First-principles data

Q: What does r²SCAN+rVV10 give for the etch step CH3Cl(g) → CH3 (on 3 Co) + Cl (on 3 Co) (CH3Cl breaking its C-Cl bond) on bare Co(0001) (0.84 nm² cell) (remark: the saddle covers only a later part of the step; the saddle may be that of another motion)?
A: The Bader charge of the reacting C atom at the transition state is -0.42 e and the Bader charge of the reacting Cl atom at the transition state is -0.57 e.

Task: estimate the PBEsol result for the band of the Si-O stretch of OH bonded to Si (mixed with the bend of OH bonded to Si; motion of the slab's own bonds; the higher in wavenumber of 2 such; one mode per cell) at the reacting site before the step O-H* + SiMe3(OEt) → O-SiMe2(OEt)* + CH4 on amorphous SiO<sub>2</sub> surface model (OH coverage = 4.1 nm⁻²) (1.5 nm² surface cell) (remark: one small patch, and a learned potential made the glass).
Answer: mean length of the stretching bonds 1.602 Å

Task: estimate the rev-vdW-DF2 result for the band of the Si-N stretch of NH2 bonded to Hf and Si (mixed with the Si-N stretch of NH bonded to Hf and Si; symmetric Si-N stretch of N bonded to Hf and two Si; the higher in wavenumber of 2 such; 2 modes per cell) at the reacting site after the step N-H* + N-HfCl3* → (N)2HfCl2* + HCl (earlier: HfCl4 binds at N-H and loses Cl as HCl) on β-Si3N4(0001) with 6.0 NH2 and 6.0 NH per nm² (1.5 nm² cell) (remark: such values missed their lab check in r2SCAN+rVV10; the product may have lower forms).
Answer: harmonic wavenumber (intensity-weighted mean) 793 cm-1

Q: What does PBEsol on r²SCAN geometries give for vacancy-assisted vanadium migration in cubic Ni<sub>3</sub>Si (Pm-3m) (substitutional on the Ni site, paired with V_Ni) (remark: the same calculation in r2SCAN missed its lab check; an upper bound)?
A: The activation energy of diffusion at a fixed vacancy concentration is 0.96 eV.

Q: What does LAK on r²SCAN geometries give for an O atom (bonded to 1 In, 1 Ga and 2 Zn; to 1 In, 1 Ga and 1 Zn without the defect; 2.98 Å from the defect) at an O vacancy (charge +2; the missing O was bonded to 1 Ga and 2 Zn; nearest metals Zn at 2.3 Å, Zn at 2.4 Å, Zn at 2.9 Å, Ga at 3.0 Å and Ga at 3.1 Å) in non-crystalline In–Ga–Zn oxide with [In]:[Ga]:[Zn] = 1:3:6 (remark: such values missed their lab check; a learned potential made the glass; includes a lasting rearrangement of the glass; the sign means little, as η is near 1)?
A: The quadrupole coupling C_Q of ¹⁷O is -3.19 MHz.

Q: What does r²SCAN+rVV10//rev-vdW-DF2 give for AlCl2 adsorbed on Al-terminated D023-ZrAl3(110) (remark: the same calculation in rev-vdW-DF2 missed its lab check)?
A: The formation energy (against Al(s), HCl(g) and H2(g)) is -3.50 eV.

Task: estimate the r2SCAN result for a Ga atom (bonded to 4 O; 3.95 Å from the defect) at an O vacancy holding two H (charge 0; as two H on metals; the missing O was bonded to 3 Ga; nearest metals Ga at 2.0 Å, Ga at 2.1 Å, Ga at 2.5 Å, Ga at 3.4 Å and In at 3.5 Å) in amorphous In-Ga oxide (In:Ga = 1:5) (remark: not checked against measurements; a learned potential made the glass; with the core hole its sign may differ).
Answer: initial-state Ga 1s binding-energy shift (relative to its element's mean in the defect-free film) -0.14 eV and initial-state Ga 1s binding-energy shift (relative to the same atom without the defect) -0.15 eV

Task: estimate the detailed balance with unit sticking on optB88-vdW//rev-vdW-DF2 result for SiCl<sub>3</sub>I adsorbed on the Si/Ti-terminated Ti<sub>5</sub>Si<sub>3</sub>(0001) surface (remark: the same calculation in rev-vdW-DF2 missed its lab check on binding energies; the program warned about an electronic state).
Answer: log10 of the desorption rate constant in s⁻¹ (200 °C) -10.2, log10 of the desorption rate constant in s⁻¹ (300 °C) -5.5 and log10 of the desorption rate constant in s⁻¹ (400 °C) -2.3

Q: What does HSE06 give for a copper atom occupying an yttrium lattice site in cubic Y<sub>2</sub>O<sub>3</sub> (Y site surrounded by 6 O atoms averaging 2.28 Å away, m<sub>tot</sub>(q = +1) = 1 μB, m<sub>tot</sub>(q = 0) = 2 μB, q = +1 not in its ground-state configuration) (remark: may be a broken-symmetry spin state; the host also self-traps holes; such energies were too low in their lab check)?
A: The vertical photoionization energy (hole release from charge +1) is 1.73 eV.

Task: estimate the LAK with a full core hole on r²SCAN geometries result for an O atom (of a hydroxyl; neighbours Ga at 1.88 Å (which has 4 O), Zn at 1.98 Å (4 O), Zn at 2.24 Å (5 O); H at 1.003 Å; 1.0 Å from the defect) at interstitial H (charge +1; as a hydroxyl; nearest metals Ga at 2.4 Å, Zn at 2.5 Å, Zn at 2.5 Å, Zn at 2.6 Å and Zn at 2.8 Å) in amorphous Ga-Zn-O with Ga:Zn = 1:2 (smeared by 1 eV, energy axis anchored to the peak position measured for ZnO) (remark: not checked against measurements; a learned potential made the glass; includes a lasting rearrangement of the glass).
Answer: peak cross-section of the O K-edge absorption (1st of 2 peaks) 1.15 Mb and peak cross-section of the O K-edge absorption (2nd of 2 peaks) 1.79 Mb

Q: What does optB88-vdW//rev-vdW-DF2 give for CHCHCC* → C<sub>2</sub>H<sub>2</sub>* + C2* on the Al/Cu-terminated η2-CuAl(001) surface, indexed with b < c < a (remark: the same calculation in rev-vdW-DF2 missed its lab check)?
A: The activation barrier from the adsorbed reactant is 1.11 eV.

Task: estimate the HISS result for Cu_Ga point defect close to the interface of amorphous Al<sub>2</sub>O<sub>3</sub> on amorphous InGa<sub>3</sub>Zn<sub>2</sub>O<sub>8</sub> (at a depth of 0.4 Å in amorphous InGa<sub>3</sub>Zn<sub>2</sub>O<sub>8</sub> from interface 1, 4-fold coordinated by O) (remark: one site in one model; a metastable level in HSE06; includes a wider rearrangement of the stack; not converged with the cell's size; its depth differs with its charge).
Answer: transition level above valence band of amorphous InGa3Zn2O8 (+3/0) 1.46 eV and transition level above valence band of amorphous InGa3Zn2O8 (+2/+1) 2.02 eV